Formula	Space group	Case	Functional	Remark	Result
silicon nitride wet-etch step in which two HF molecules cleave the Si-N bond of the model cluster Si(OH)₃-N(SiH₃)₂ in water	-	explicit solvation by 3 extra waters, 1 molar etchant in preassociated form, associative channel	ωB97M-V/C-PCM//B3LYP-D4	this method missed its lab check; ωB97M-V's Si-N barriers are far below those from measured etch rates	Gibbs energy barrier at 25 °C (largest rise from the reactants or any minimum reached first) 73.6 kJ/mol; log10 of the Eyring rate per bond in s⁻¹ (25 °C, 1 mol/L of preassociated etchant) -0.1
PhNH2 on bare Ir(111)	-	adsorbed without dissociation, 0.98/nm²	vdW-DF2	the same calculation in r2SCAN+rVV10 missed its lab check	adsorption energy (negative if bound) -0.41 eV
Si-N bond breaking by aqueous N(CH₃)₄⁺/OH⁻ etchant in the Si nitride model cluster SiF₃-N(SiH₃)₂	-	explicit solvation by 3 extra waters, 1 molar etchant in preassociated form, associative channel	ωB97M-V/SMD//B3LYP-D4	this method missed its lab check	Gibbs energy of the reactant complex relative to the separated reactants (25 °C) 23.8 kJ/mol; Gibbs energy of the intermediate relative to the separated reactants (adduct, 25 °C) -87.3 kJ/mol; Gibbs energy of the second transition state relative to the separated reactants (Si-N breaks and 2 H transfers, 25 °C) -1.2 kJ/mol; Gibbs energy of the product complex relative to the separated reactants (25 °C) -108.4 kJ/mol
clean Cu(111) surface	-	reaction Hf(NEtMe)4 → C12H31HfN4* + H* (by C-H scission; Hf(NEtMe)4 = tetrakis(ethylmethylamido)hafnium) at a full inhibitor layer of butanethiol (bound by BuSH → C4H9S* + ½ H2; 6.1 per nm²), less one molecule per cell,, surface cell area 1.48 nm², p = 10 Pa	transition-state theory on rev-vdW-DF2//r2SCAN+rVV10	not checked against measurements; a surface atom is drawn up, over an unknown barrier; an unconfirmed saddle; with estimated vibrations	log10 of the reverse rate constant in s⁻¹ (250 °C) 10.0
amorphous indium gallium zinc oxide with an atomic ratio of In:Ga:Zn = 1:1:4	-	O atom (neighbours Ga at 1.82 Å (which has 3 O), Ga at 1.89 Å (4 O), Zn at 2.03 Å (5 O); 2.74 Å from the defect) at an O vacancy (charge +1; the missing O was bonded to 1 In, 1 Ga and 1 Zn; nearest metals Ga at 1.7 Å, In at 2.1 Å, Zn at 2.4 Å, In at 3.5 Å and In at 3.5 Å)	HSE06 on r2SCAN geometries	a learned potential made the glass; it may ionize in a larger cell; this form is never the stable one in HSE06	net s spin on the atom (in its PAW sphere) 0.011 electrons; net p spin on the atom (in its PAW sphere) 0.051 electrons
gas-phase dissociative ionization e⁻ + MoMeCl3 → MoCl3 + CH3⁺ + 2 e⁻	-	-	PBE0-D3(BJ)//ωB97X-D3(BJ)	not checked against measurements	thermochemical threshold energy at 0 K 12.25 eV
interstitial oxygen in amorphous indium zinc oxide (In:Zn = 1:3)	-	at a site where it rests at charge 0 as a peroxide ion, with O bonded to Zn at 2.06 Å, Zn at 2.06 Å, In at 2.40 Å, and O bonded to Zn at 1.96 Å, Zn at 2.16 Å, Zn at 2.24 Å	r2SCAN meta-GGA	a learned potential made the glass; not checked against measurements, and a related check on crystals missed; the RPA puts such levels lower in energy; one site in one model; includes a lasting rearrangement of the glass	transition level below conduction band (0/-2) 0.53 eV
H-covered Si(110)	-	reaction SnCl4(g) + H* → SnCl3* + HCl(g) (exchange with a surface group; the two bonds swap partners) at a surface Si atom, 1.25 nm² cell	RPBE//r2SCAN+rVV10	not checked against measurements	adsorption energy before reaction (negative if bound) 0.19 eV; reaction energy (from the separated reactants to the separated products) 0.40 eV; reaction energy (from the separated reactants to the adsorbed products, before desorption) 0.42 eV; desorption energy of the gaseous product -0.03 eV
Ru in place of one N atom 2.4 Å below the N-terminated ε-TaN(10-11) surface	-	optimized geometry has Ru off its nominal site	RPBE on rescaled rev-vdW-DF2 geometries	the same calculation in rev-vdW-DF2 missed its lab check on pure metals; metastable, as a structure with a displaced host atom lies over 1 eV lower	substitution energy (Ru taken from solid Ru, N returned to gaseous NH3 minus 3/2 H2) 5.61 eV; segregation energy (from the like site 4.8 Å deep, negative if this site is favored) -0.47 eV
CO₂ on the Al-terminated (001) surface of θ-phase CuAl₂	-	-	optB88-vdW//rev-vdW-DF2	the same calculation in rev-vdW-DF2 missed its lab check on binding energies	harmonic free energy of adsorption at 10 Pa (200 °C) -0.38 eV; harmonic free energy of adsorption at 10 Pa (300 °C) -0.13 eV; harmonic free energy of adsorption at 10 Pa (400 °C) 0.12 eV
Zr-doped BaTiO₃ perovskite (4 Zr replacing Ti per 8 f.u.)	-	unstressed Cc phase, one quasi-random configuration, a ≤ b ≤ c in the pseudocubic frame	DFT-LDA	not checked against measurements; includes local shifts around the defects	mean polar displacement of Ti along a 0.069 Å; mean polar displacement of Ti along b 0.087 Å; mean polar displacement of Ti along c 0.087 Å
aqueous cleavage of the Si-B bond of SiH2(OH)-BH3⁻ (a cluster model of boron-doped silicon) by HF	-	explicit solvation by 3 extra waters, 1 molar etchant, direct channel, not via an adduct	PBE0-D3(BJ)/SMD//B3LYP-D4	this method missed its lab check; no saddle was found, so a constrained structure stands in for it	Gibbs energy of the second transition state relative to the separated reactants (Si-F forms and Si-B breaks, 25 °C) 49.9 kJ/mol
trigonal Ta₂N (ditantalum nitride)	P3̄m1	randomly located tantalum vacancy defects (V_Ta), mean over directions with stationary atoms, defect-to-lattice-site ratio 3.0:100, or 5% of the tantalum positions	r2SCAN + Kubo-Greenwood on PBEsol geometries	not checked against measurements	residual resistivity 57.8 μΩ cm; residual resistivity per defect concentration 19 μΩ cm per % of sites
an N dangling bond (backed by three Ga) near the interface of Si3N4 on the polar faces of Al0.25Ga0.75N	-	0.9 Å into the Al0.25Ga0.75N from interface 2, the N face, (000-1), of Al0.25Ga0.75N against Si3N4, total charge 0, reaction: N-H + H′2 → N-H′ + HH′	RPBE	one path at one site in one model; an end point may not be fully relaxed; the path dips below its end; not checked against measurements	reaction energy (final less initial state) 0.00 eV
CH3CHCH2 adsorbed on Co/Si-terminated CoSi2(110)	-	-	rev-vdW-DF2	this method missed its lab check on binding energies	harmonic free energy of adsorption at 10 Pa (200 °C) 0.00 eV; harmonic free energy of adsorption at 10 Pa (300 °C) 0.27 eV; harmonic free energy of adsorption at 10 Pa (400 °C) 0.55 eV
amorphous indium gallium zinc oxide with an atomic ratio of In:Ga:Zn = 2:1:2	-	O atom (bonded to 3 In; 2.78 Å from the defect) at interstitial H (charge -1; as a hydroxyl; nearest metals Zn at 2.4 Å, Ga at 2.5 Å, Ga at 2.6 Å, In at 2.8 Å and Ga at 2.8 Å)	LAK on r2SCAN geometries	such values missed their lab check; a learned potential made the glass; the structure isn't a minimum in HSE06; it may ionize in a larger cell; metals trap two of the electrons, and in HSE06 such forms are almost never as stable as charge +1; includes a lasting rearrangement of the glass	quadrupole coupling C_Q of ¹⁷O 4.91 MHz
the reaction CpH* → (Cp)* + H* on Rh(211)	-	-	harmonic transition-state theory on rev-vdW-DF2	this method missed its lab check on barriers	log10 of the forward rate constant in s⁻¹ (200 °C) 8.3; log10 of the forward rate constant in s⁻¹ (300 °C) 9.1; log10 of the forward rate constant in s⁻¹ (400 °C) 9.7; log10 of the backward rate constant in s⁻¹ (300 °C, per site at unit coverages) 5.2; log10 of the reaction probability per collision from the gas (300 °C) 0.0
model native oxide of Cu: Cu₂O(100), bridging OH coverage 5.6 per nm²	-	reaction Ru(tmm)(CO)3 → Ru(tmm)(CO)2* + CO (Ru(tmm)(CO)3 = tricarbonyl(trimethylenemethane)ruthenium) at a full inhibitor layer of 3-hexyne (bound by hexyne + H* → C6H11*; 2.8 per nm²), surface cell area 1.43 nm², p = 10 Pa	transition-state theory on rev-vdW-DF2//r2SCAN+rVV10	not checked against measurements; a higher saddle may lie on the way; an unconfirmed saddle; with estimated vibrations	Arrhenius activation energy of the reaction from the adsorbed state (250 °C) 2.81 eV; log10 of the rate constant of the reaction from the adsorbed state in s⁻¹ (250 °C) -14.7; log10 of the reverse rate constant in s⁻¹ (250 °C) 12.7; log10 of the reaction probability per collision (250 °C) -29.3
W	Im-3m	S on W's site at the 1/2⟨111⟩ edge dislocation, Burgers vector 1/2⟨111⟩, line along ⟨112⟩, glide plane (110), one defect per 7.7 Å of line	DFT (PBEsol)	-	distance from S to its nearest atom (in the bulk) 2.49 Å; Löwdin charge of S (in the bulk) 0.03 e
N dangling bond bonded to three Ga, close to the interface of SiO₂ on polar GaN faces	-	0.8 Å into the GaN from interface 2, the N face, (000-1), of GaN against SiO2, total charge 0, reaction: N• + H2 → N-H + H	HSE06 hybrid DFT	one path at one site in one model; not checked against measurements	reverse barrier 0.76 eV
Al(C₂H₅)Br₂* → AlBr₂* + C₂H₅* on the Al-terminated γ-TiAl (110) surface	-	-	RPBE//rev-vdW-DF2	-	activation barrier from the adsorbed reactant 0.33 eV; energy of the transition state relative to the gas-phase reactant -0.60 eV
SrTiO₃ in the perovskite structure with 1 vacant Ti site and 2 vacant O sites for every 8 formula units	-	lowest-energy config. found, stress = 0, SG P1, pseudocubic a ≤ b ≤ c, single domain, 0 K, const. strain	DFT (PBEsol)	the same calculation in r2SCAN+rVV10 missed its lab check; the cell is polar, so this may be a frozen ferroelectric's response; omits the quantum motion that keeps real SrTiO3 non-polar	lowest principal static permittivity 75.4; middle principal static permittivity 88.2; highest principal static permittivity 148
gaseous MoMe(CO)3⁺	-	cation of: tricarbonyl(methyl)molybdenum	ωB97M-V//ωB97X-D3(BJ)	-	ground-state spin multiplicity 1
interstitial H near the interface of SiO2 on Si0.5Ge0.5(001) strained to Si	-	2.1 Å into the Si0.5Ge0.5 from interface 1, bonded to 2 Si at charge +1, bonded to 1 Si at charge -1, Fermi level at the VBM of Si0.5Ge0.5, against H2 molecules	HISS	one site in one model; not checked against measurements	formation energy (charge +1) 0.82 eV
BPSG with an atomic ratio B:P:Si = 3:2:14 (modeled as Si₂₈B₆P₄O₇₅)	-	reaction Si-O + HF → Si-F + H-O of one molecule with one Si-O bond, attack on the Si of an SiO4 unit at one 1.63 Å bond chosen for a low saddle point, leaving O shared by 2 Si with a bridging angle of 126°	PBE0-D3(BJ) on r2SCAN+rVV10 geometries	the glass is a bond-switching model; the highest of 2 saddles	theoretical gap of the cell at Γ (at the transition state) 7.83 eV
amorphous In2O3	-	In atom (neighbours O at 2.09, 2.10, 2.16 and 2.18 Å; nearest metal In at 3.31 Å; 1.98 Å from the defect) with the most spin in its sphere at an O vacancy (charge +1; the missing O was bonded to 4 In; nearest metals In at 2.0 Å, In at 2.2 Å, In at 2.3 Å, In at 2.7 Å and In at 3.4 Å)	HSE06 on r2SCAN geometries	not checked against measurements; a learned potential made the glass; it may ionize in a larger cell; this method's Ga and In couplings were 30 to 70% too small in two measured radicals; the isotropic part lacks core polarization; this form is never the stable one in HSE06	isotropic ¹¹⁵In hyperfine coupling 1871 MHz; principal ¹¹⁵In hyperfine value (smallest in size) 1816 MHz; principal ¹¹⁵In hyperfine value (middle in size) 1821 MHz; principal ¹¹⁵In hyperfine value (largest in size) 1978 MHz
CH₃NCCH₂ on Al/Sc-terminated Al₃Sc(111)	-	-	rev-vdW-DF2	-	shortest bond from adsorbate C to surface Sc 2.30 Å; shortest bond from adsorbate C to surface Al 2.04 Å; shortest bond from adsorbate N to surface Al 1.93 Å; shortest bond from adsorbate N to surface Sc 2.37 Å; longest C-H bond length within the adsorbate 1.10 Å; C-C bond length within the adsorbate 1.38 Å
4H-silicon carbide	-	tungsten interstitial defect, 4H polytype, neutral, 1e20 defects/cm³, 300 K, relaxation-time approximation	HSE06 (partly with r2SCAN force constants) + T-matrix and Boltzmann transport	the same calculation in r2SCAN missed its lab check; from a small supercell, whose images affect the defect strongly	phonon frequency (below which 50% of the heat is carried) 2.1 THz; phonon mean free path (below which 50% of the heat is carried) 1100 nm
polar orthorhombic (Pca21) Hf0.5Zr0.5O2 with Sc on 6.25% of the cation sites and W on 3.12% of the cation sites	-	stress-free, one quasi-random Zr15Hf14Sc2WO64 cell	r2SCAN+rVV10	not checked against measurements	Hill bulk modulus 210 GPa; Hill shear modulus 112 GPa
tetragonal IrO₂ (iridium dioxide)	P4₂/mnm	rutile-type structure, in tension along [100], other stresses relaxed	r2SCAN meta-GGA	run without spin, though a magnetic state lies lower at the highest stress	transverse strain (along [010], at 1% tensile strain) -0.8 %; transverse strain (along [010], at 2.5% tensile strain) -2.0 %; transverse strain (along [010], at 5% tensile strain) -4.0 %; transverse strain (along [010], at 7.5% tensile strain) -6.0 %; transverse strain (along [010], at 10% tensile strain) -8.0 %; transverse strain (along [010], at 12.5% tensile strain) -9.8 %
sphalerite-type AlN in which compensating vacancies account for 4.17% of the cation positions and 4.17% of the N positions	-	no applied stress or strain, modeled with an Al₄₆N₄₆ cell	r2SCAN meta-GGA	-	lattice constant a 4.388 Å
Bi3 cluster on Ru(0001)	-	lowest-energy 2D structure, lying flat	r2SCAN+rVV10	-	shortest Bi-Bi distance within the cluster 3.42 Å; shortest distance to a surface Ru atom 2.71 Å; net Bader charge on the cluster 0.60 e; net Hirshfeld spin moment on the cluster 0.0 μB; adhesion energy against the free cluster frozen in this shape (positive if bound) 10.86 eV